Simulation summary

1. KVSe2O8 in C2/m: SevenNet-l3i5 (machine-learned potential) polycrystalline shear modulus in the Voigt-Reuss-Hill approximation 16.20 GPa, modulus of elasticity (Hill average) 40.75 GPa, VRH Poisson's ratio 0.257, longitudinal acoustic velocity (polycrystalline average) 3.913 km s⁻¹, speed of sound (shear waves, polycrystal) 2.236 km s⁻¹, Debye temperature from elastic constants 293.3 K